Computed values

barium indium selenide (BaIn<sub>2</sub>Se<sub>4</sub>) [Fddd], K substituting for Ba (K<sub>Ba</sub>), Wyckoff site 8b, x = 0.12, y = 0.12, z = 0.62, growth conditions minimizing the defect formation energy by r2SCAN+rVV10 with HSE06 band edges (remark: further charges may be stable) => formation energy with Fermi level in mid gap 0.04 eV